First-principles data

| Crystal | System | Functional | Remark | Binding energy Eb of the carbon 1s level with respect to the vacuum level of the surface without adsorbates (calibrated to one measured line) [eV] |
|---|---|---|---|---|
| pristine monoclinic HfO2(-111) | C atom (bonded to 3 H and N; one of 6 alike) of intact adsorbed SiH(NMe2)3, surface coverage 0.76 nm⁻² | PBEsol ΔSCF on r²SCAN+rVV10 geometries | its lab check passed, but had no case like this | 290.74 |
| α-cristobalite SiO2(101) with 4.9 Q³ silanols/nm² | C atom (in CH2In; bonded to 2 H and In) of the adsorbed product of the step O-InMe2* → O-In(CH2)* + CH4 (earlier: InMe3 binds at O-H and loses Me as CH4), surface coverage 0.61 nm⁻² | HSE06 ΔSCF on r²SCAN+rVV10 geometries | its lab check passed, but had no case like this; the product may have lower forms | 288.41 |
| anatase TiO2(001) hydroxylated to 4.7 terminal OH groups/nm² | C atom (in C4H10AlO; bonded to 3 H and C; one of 2 alike) of the adsorbed product of the step O-H* + AlMe2(OiPr) → O-AlMe(OiPr)* + CH4, surface coverage 0.78 nm⁻² | HSE06 ΔSCF on r²SCAN+rVV10 geometries | its lab check passed, but had no case like this; the real surface's full reconstruction is left out; the product may have lower forms | 289.97 |
| bare (0001) β-Si3N4 | C atom (bonded to 2 C and Co) of intact adsorbed dicobalt hexacarbonyl tert-butylacetylene, surface coverage 0.67 nm⁻² | PBEsol ΔSCF on r²SCAN+rVV10 geometries | its lab check passed, but had no case like this; the surface is metastable, as it has a lower form; partly dissociated, with a bond stretched by over 18%; at best metastable, as a reacted form is lower; a bond of the surface opens | 288.64 |
| hydroxylated α-Al2O3(0001) (15.3 bridging OH/nm²) | C atom (in C4H10AlO3; bonded to 2 H, C and Al; one of 2 alike) of the adsorbed product of the step O-AlEt2* + O3 → O-AlEt(CH2CH2-OOOH)* (earlier: AlEt3 monomer binds at O-H and loses Et as C2H6), surface coverage 0.73 nm⁻² | PBEsol ΔSCF on r²SCAN+rVV10 geometries | its lab check passed, but had no case like this; the product may have lower forms | 287.48 |